Computed values

r²SCAN and r²SCAN+rVV10 gives gamma-PdCl₂ a high-frequency relative permittivity of 6.00, a phonon contribution to the static permittivity of 0.32, a refraction index of 2.45, a double refraction of 0.843, a reflectance in the transparent region below the gap of 0.177 and an electronic dipole polarizability of 9.70 Å³ per formula unit. Experimentally, it has a refractive index of 2.5 (monoclinic, at 589 nm, greatest principal value).
DFT-HSE06 gives CaBiO3 [P21/c] a high-frequency relative permittivity of 5.63, a refraction index of 2.37, a double refraction of 0.107, a reflectance in the transparent region below the gap of 0.166 and an electronic dipole polarizability of 10.4 Å³ per formula unit.
DFT-r2SCAN gives BiZnF₅ [C2/c] (remark: has imaginary modes) a high-frequency relative permittivity of 2.65, a phonon contribution to the static permittivity of 11.7, a refraction index of 1.63, a double refraction of 0.039, a reflectance in the transparent region below the gap of 0.057 and an electronic dipole polarizability of 9.17 Å³ per formula unit.
DFT-HSE06 predicts that FeH10C8O12 [P-1] has a high-frequency relative permittivity of 2.95, a refraction index of 1.72, a double refraction of 0.446, a reflectance in the transparent region below the gap of 0.070 and an electronic dipole polarizability of 26.3 Å³ per formula unit.
DFT-HSE06 predicts that CeOCl [P4/nmm] has a high-frequency relative permittivity of 3.98, a refraction index of 1.99, a double refraction of 0.059, a reflectance in the transparent region below the gap of 0.110 and an electronic dipole polarizability of 6.82 Å³ per formula unit.
DFT-HSE06 gives Ba₂W₃O₁₀ [C2/m] a high-frequency relative permittivity of 6.09, a refraction index of 2.47, a double refraction of 0.507, a reflectance in the transparent region below the gap of 0.179 and an electronic dipole polarizability of 30.7 Å³ per formula unit.
DFT-HSE06 gives Mn3Fe(PO4)4 [Pm] a high-frequency relative permittivity of 3.56, a refraction index of 1.89, a double refraction of 0.131, a reflectance in the transparent region below the gap of 0.094 and an electronic dipole polarizability of 30.3 Å³ per formula unit.
DFT-HSE06 predicts that BaAlF₅ [P2₁2₁2₁] has a high-frequency relative permittivity of 2.16, a refraction index of 1.47, a double refraction of 0.014, a reflectance in the transparent region below the gap of 0.036 and an electronic dipole polarizability of 6.26 Å³ per formula unit.
DFT-r2SCAN gives CuMg30AlO32 [P4/mmm] a high-frequency relative permittivity of 3.08, a phonon contribution to the static permittivity of 7.44, a refraction index of 1.75, a double refraction of 0.002, a reflectance in the transparent region below the gap of 0.075 and an electronic dipole polarizability of 58.0 Å³ per formula unit.
r²SCAN and HSE06 predicts that KO₃ [I4/mcm] has a high-frequency relative permittivity of 2.24, a phonon contribution to the static permittivity of 2.47, a refraction index of 1.50, a double refraction of 0.198, a reflectance in the transparent region below the gap of 0.039 and an electronic dipole polarizability of 4.57 Å³ per formula unit.
DFT-HSE06 predicts that Bi₂MnS₄ [C2/m] has a high-frequency relative permittivity of 9.26, a refraction index of 3.04, a double refraction of 0.368, a reflectance in the transparent region below the gap of 0.255 and an electronic dipole polarizability of 29.4 Å³ per formula unit.
DFT-HSE06 predicts that Mg₂Ga₂Te₂S₃ [P3̄m1] has a high-frequency relative permittivity of 6.28, a refraction index of 2.51, a double refraction of 0.186, a reflectance in the transparent region below the gap of 0.185 and an electronic dipole polarizability of 32.8 Å³ per formula unit.
DFT-HSE06 gives BaFe2OS2 [Pmmn] a high-frequency relative permittivity of 6.22, a refraction index of 2.49, a double refraction of 0.639, a reflectance in the transparent region below the gap of 0.183 and an electronic dipole polarizability of 18.5 Å³ per formula unit.
r²SCAN+U and HSE06 predicts that LaCrTiO6 [P-31c] (remark: has imaginary modes) has a high-frequency relative permittivity of 5.64, a refraction index of 2.38, a double refraction of 0.367, a reflectance in the transparent region below the gap of 0.166, an electronic dipole polarizability of 16.5 Å³ per formula unit and a highest polar longitudinal optical phonon frequency of 783 cm-1.
DFT-HSE06 predicts that LaIrF7 [P21/c] has a high-frequency relative permittivity of 2.44, a refraction index of 1.56, a double refraction of 0.014, a reflectance in the transparent region below the gap of 0.048 and an electronic dipole polarizability of 11.1 Å³ per formula unit.
DFT-HSE06 predicts that CoAuO2 [R-3m] has a high-frequency relative permittivity of 10.1, a refraction index of 3.17, a double refraction of 0.594, a reflectance in the transparent region below the gap of 0.271 and an electronic dipole polarizability of 7.88 Å³ per formula unit.
DFT-HSE06 predicts that Bi₃ScMo₂O₁₂ [C2/c] has a high-frequency relative permittivity of 4.79, a refraction index of 2.19, a double refraction of 0.058, a reflectance in the transparent region below the gap of 0.139 and an electronic dipole polarizability of 33.9 Å³ per formula unit.
DFT-HSE06 predicts that double perovskite Sr₂NiUO₆ has a high-frequency relative permittivity of 4.16, a refraction index of 2.04, a double refraction of 0.015, a reflectance in the transparent region below the gap of 0.117 and an electronic dipole polarizability of 16.7 Å³ per formula unit.
DFT-r2SCAN predicts that Pr(OH)3 [P63/m] has a high-frequency relative permittivity of 3.15, a refraction index of 1.77, a double refraction of 0.060, a reflectance in the transparent region below the gap of 0.078, an electronic dipole polarizability of 6.86 Å³ per formula unit and a highest polar longitudinal optical phonon frequency of 3805 cm-1.
DFT-HSE06 predicts that LaCu₃Rh₄O₁₂ [Im3̄] has a high-frequency relative permittivity of 9.53, a refraction index of 3.09, a double refraction of 0.000, a reflectance in the transparent region below the gap of 0.261 and an electronic dipole polarizability of 36.5 Å³ per formula unit.
DFT-HSE06 predicts that Ba₂HfO₄ [Pbam] has a high-frequency relative permittivity of 3.82, a refraction index of 1.96, a double refraction of 0.057, a reflectance in the transparent region below the gap of 0.105 and an electronic dipole polarizability of 13.6 Å³ per formula unit.
DFT-r2SCAN gives ZnGa4As4S [R3m] a high-frequency relative permittivity of 10.1, a phonon contribution to the static permittivity of 2.54, a refraction index of 3.17, a double refraction of 0.095, a reflectance in the transparent region below the gap of 0.271 and an electronic dipole polarizability of 39.8 Å³ per formula unit.
r²SCAN and HSE06 gives BaCu₄TiO(PO₄)₄ [P42₁2] a high-frequency relative permittivity of 3.15, a phonon contribution to the static permittivity of 4.67, a refraction index of 1.77, a double refraction of 0.007, a reflectance in the transparent region below the gap of 0.078 and an electronic dipole polarizability of 32.8 Å³ per formula unit.
DFT-HSE06 predicts that Sr₂VO₃(PO₄) [Cm] has a high-frequency relative permittivity of 2.83, a refraction index of 1.68, a double refraction of 0.024, a reflectance in the transparent region below the gap of 0.065 and an electronic dipole polarizability of 15.5 Å³ per formula unit.